{"formula": "bare Cu(111)", "case": "ordered monolayer of the phosphonic acid C12H24F3O3P (R-PO(OH)2 → RPO3H* + ½ H2, R = 12,12,12-trifluorododecyl), 3.64 molecules per nm², 1 per cell", "xc": "r2SCAN+rVV10 on rev-vdW-DF2 geometries", "remark": "this kind of calculation missed its lab check; such changes were mostly too negative", "ΔWF upon coating [eV]": 0.26}
{"formula": "bare (0001)-oriented α-Al₂O₃ substrate", "case": "ordered monolayer of the phosphonic acid C12H27O3P (R-PO(OH)2 → RPO3H* + H*, R = dodecyl, H* on a surface anion), surface density 5.11 molecules per nm², 1 in each cell", "xc": "BEEF-vdW on rev-vdW-DF2 geometries", "remark": "this kind of calculation missed its lab check; such changes were mostly too negative; protons moved, so the layer isn't quite the equation's product; includes a rearrangement of the surface", "change in work function after coating, taken as the vacuum-level step with band bending neglected [eV]": -0.06}